Computed values

bare molybdenum(110), reaction MoOCl4 → MoOCl4* (between the inhibitors) at a full inhibitor layer of butanal (bound by butanal → C4H7O* + ½ H2; 5.9 per nm²), less one molecule per cell,, supercell area 1.54 nm², p_gas = 10 Pa; transition-state theory on rev-vdW-DF2//r2SCAN+rVV10 (remark: not checked against measurements; from a constrained structure, not a true saddle; other bonds change too; the adsorbed precursor is ionized, so this holds only at about one per cell; the product can fall back, so it assumes a further step that takes 1 s; the top may be a constrained point on the way into the layer; with estimated vibrations); log10 of the net turnover frequency in s⁻¹ at 250 °C, neglecting competing reactions -0.4; log10 of the net turnover frequency in s⁻¹ at 400 °C, neglecting competing reactions -2.4; log10 of the net turnover frequency in s⁻¹ at 550 °C, neglecting competing reactions -4.4
S solute at the Σ9(221)[1-10] STGB in fcc Ag, area per solute atom of 0.76 nm²; RPBE (remark: only its sign in r2SCAN was checked against measurements); Rice-Wang change in cleavage work per impurity atom (negative when embrittling), impurity left in place on cleavage -0.60 eV
tetragonal PbTiO3, titanium-site molybdenum; DD-RSH-CAM; full width at half maximum of the emission band at 300 K for electron capture at charge +2 0.68 eV
Pd impurity at the Sigma 11 (113) symmetric tilt boundary about [1-10] in fcc Cu, area per solute atom of 0.85 nm²; r2SCAN (remark: this method missed its lab check); solute binding energy at the most stable site relative to a substitutional site in bulk Cu, negative if bound -0.13 eV
gaseous ZrCl3(dmp), dmp: 3-dimethylaminopropyl; PBE0-D3(BJ); dipole moment μ 6.14 D; E_HOMO -7.35 eV; calculated ε_LUMO − ε_HOMO 5.59 eV; ZPE 451.2 kJ mol⁻¹; S⦵(298 K) 495 J/(mol K); calculated harmonic wavenumber of the strongest IR absorption band 381 cm^-1
P substituting for Sc at the Σ5 (310)[001] symmetric tilt grain boundary in L12 Al3Sc, with 0.95 solute atoms per square nanometre; RPBE (remark: not checked against measurements); segregation energy at the most favourable site relative to the corresponding bulk Al3Sc site, negative if bound -1.36 eV
monoclinic HfO2 (space group P21/c), hafnium-site tin paired with a vacant oxygen site, 3-coordinate O site, mean O–Hf bond length 2.08 Å, spin-only moments 0 μB (charge 0) and 1 μB (charge -1); HSE06 (remark: such values missed their lab check); structural relaxation energy of the q = 0 state from the atomic positions of the q = -1 state 0.95 eV; Huang–Rhys factor for lattice relaxation after the charge-state change -1 → 0, evaluated in charge state 0 29; effective vibrational energy ħΩ of the charge 0 state along the 0/-1 configuration coordinate 26 meV; structural relaxation energy of the q = -1 state from the atomic positions of the q = 0 state 1.01 eV; Huang–Rhys factor for lattice relaxation after the charge-state change 0 → -1, evaluated in charge state -1 34; effective vibrational energy ħΩ of the charge -1 state along the 0/-1 configuration coordinate 24 meV
gaseous AlH(SH), name: hydrido(sulfanyl)aluminium; ωB97M-V//ωB97X-D3(BJ) (remark: not checked against measurements); vertical ionization energy 7.84 eV; adiabatic ionization potential 7.01 eV; EA_v 1.16 eV; adiabatic electron affinity EA_ad 1.59 eV; vertical detachment energy of the anion 1.88 eV
amorphous In-Zn-O with In:Zn = 1:2, O vacancy (charge +1; the missing O was bonded to 2 In and 2 Zn; nearest metals In at 1.8 Å, Zn at 2.0 Å, In at 2.6 Å, Zn at 3.0 Å and Zn at 3.0 Å); HSE06 (remark: not checked against measurements; a learned potential made the glass); E(q) − [E(q+1) + E(q−1)]/2 (positive means charge state q is never stable) 1.11 eV
gaseous ZrCl3(NCO), name: trichloro(isocyanato)zirconium; ωB97M-V//ωB97X-D3(BJ) (remark: not checked against measurements); vertical ionization energy 11.47 eV; adiabatic ionization potential 10.95 eV; EA_v 1.09 eV; adiabatic electron affinity EA_ad 1.71 eV; vertical detachment energy of the anion 2.39 eV
aqueous conversion of [La(H2O)9]³⁺ (tricapped trigonal prismatic, singlet) to [La(H2O)8]³⁺ (square antiprismatic, singlet), balanced with H2O(l); ωB97M-V/SMD//B3LYP-D4 with no outer waters (remark: not checked against measurements); ΔG°(25 °C) 7.3 kJ mol⁻¹
a-SiO2 with an OH site density of 4.1 sites/nm², reaction [C4H9O3P]H* + Ru(EtCp)(dmpd) → [C4H9O3P]Ru(EtCp)* + Hdmpd (Ru(EtCp)(dmpd) = (2,4-dimethylpentadienyl)(ethylcyclopentadienyl)ruthenium) at a full inhibitor layer of butylphosphonic acid (bound by BuPO3H2 + OH* → PC4H10O3* + H2O; 3.4 per nm²), supercell area 1.45 nm², p_gas = 10 Pa; transition-state theory on r2SCAN+rVV10 (remark: not checked against measurements; a higher saddle may lie on the way; an unconfirmed saddle; one patch of a glass that a learned potential made; the slab has a lower form; with estimated vibrations); Arrhenius parameter Ea for the rate constant from the adsorbed state at 250 °C 1.57 eV; log10(ν / s⁻¹) of the reaction out of the adsorbed state at 250 °C 14.2; log10 of the rate constant from the adsorbed state in s⁻¹ at 250 °C -0.9; decadic logarithm of the reverse reaction rate constant, k in s⁻¹, at 250 °C 0.6; log10 of forward reaction events per site per second at 250 °C, disregarding the reverse reaction -9.3
electron-impact fragmentation of RhCl(PF3)2 gas into the cation Rh(PF3)2⁺ and the atomic anion Cl⁻; PBE0-D3(BJ)//ωB97X-D3(BJ) (remark: not checked against measurements); thermochemical threshold Eth(0 K) 7.65 eV
gas-phase dissociative ionization e⁻ + Te(SMe)2 → Te(SMe) + SMe⁺ + 2 e⁻; PBE0-D3(BJ)//ωB97X-D3(BJ) (remark: not checked against measurements); thermochemical threshold Eth(0 K) 11.24 eV
a-InGaZnO4 cooled at a rate of 3 × 10¹² K/s, In atom (bonded to 6 O; 3.87 Å from the defect) at an O vacancy (charge +2; the missing O was bonded to 1 In, 1 Ga and 2 Zn; nearest metals Zn at 2.1 Å, Zn at 2.3 Å, In at 2.5 Å, Zn at 3.0 Å and Ga at 3.1 Å); LAK on r2SCAN geometries (remark: such values missed their lab check, which had only other elements; a learned potential made the glass; includes a lasting rearrangement of the glass); indium-115 quadrupolar coupling C_Q 212 MHz
reaction Au(C2H4)(g) → Au(g) + C2H4(g); B2GP-PLYP-D3(BJ)//ωB97X-D3(BJ) (remark: not checked against measurements); bond cleavage energy at 0 K 0.55 eV
amorphous In-Ga-O with In:Ga = 1:1, O atom (bonded to 2 In and 2 Ga; 3.58 Å from the defect) at an O vacancy holding two H (charge +2; as one H on metal and a hydroxyl; the missing O was bonded to 1 In and 2 Ga; nearest metals In at 2.0 Å, Ga at 2.2 Å, Ga at 2.2 Å, Ga at 3.2 Å and In at 3.3 Å); r2SCAN (remark: such values missed their lab check; a learned potential made the glass; the structure isn't a minimum in HSE06); C_Q(¹⁷O) 4.06 MHz; EFG asymmetry parameter η 0.53
Al on Zr's site in a stack of monoclinic ZrO2(010) between TiN(001) electrodes with 5.5 more O per nm², 10.8 Å from the electrode's outer plane at interface 1, in the monoclinic ZrO2, at a site bonded to 7 O, 9.2×10¹³ per cm²; LAK (remark: one site in one model); equilibrium defect charge state at the electrode's Fermi level -1 e; electron transfer to the electrode from the defect (QTAIM/Bader), number of electrons -0.38; net atomic charge of Al from Bader analysis 2.60 e
a 6-layer stack of WSe2 in AbA BcB AbA BcB AbA BcB stacking, sites lettered from the bottom, anions in capitals; LDA (remark: not checked against measurements); vdW gap d_vdW between layers 1 and 2 from the bottom (atomic plane to atomic plane) 3.076 Å; vdW gap d_vdW between layers 2 and 3 from the bottom (atomic plane to atomic plane) 3.087 Å; vdW gap d_vdW between layers 3 and 4 from the bottom (atomic plane to atomic plane) 3.089 Å; vdW gap d_vdW between layers 4 and 5 from the bottom (atomic plane to atomic plane) 3.087 Å; vdW gap d_vdW between layers 5 and 6 from the bottom (atomic plane to atomic plane) 3.079 Å
bare tungsten(110), reaction WCl5 → WCl4* + Cl* at a full inhibitor layer of acetylacetone (enol) (bound by Hacac → C5H7O2* + ½ H2; 2.7 per nm²), supercell area of 1.48 nm²; optB88-vdW//r2SCAN+rVV10 (remark: not checked against measurements); ΔE, separated reactants → adsorbed products -0.14 eV
gaseous MgCl, name: magnesium monochloride; ωB97M-V//ωB97X-D3(BJ); ΔE for cation relaxation from the neutral equilibrium structure -0.07 eV; energy of the relaxed anion relative to the anion at the neutral geometry -0.12 eV
the reaction Al(N(CH3)2)(CH3O)* → Al(N(CH3)2)* + CH3O* on Al-terminated Al3Ta(110); rev-vdW-DF2 (remark: this method puts whole depositions too far uphill); ΔEr (each adsorbed species calculated separately) 0.52 eV
gaseous diethyl ether (Et2O), C atom (bonded to 2 H, O and C; one of 2 alike), one molecule in free space; HSE06 ΔSCF on r2SCAN+rVV10 geometries; C 1s ionization potential (IP, relative to vacuum, aligned to one experimental line) 292.03 eV; C 1s BE shift from C with 4 bonded H neighbors in CH4 vapor 1.19 eV
Rh(111) with adsorbed CHCHCHCHCHCH; optB88-vdW//rev-vdW-DF2 (remark: the same calculation in rev-vdW-DF2 missed its lab check); energy of formation from CH4(g) and H2(g) 4.96 eV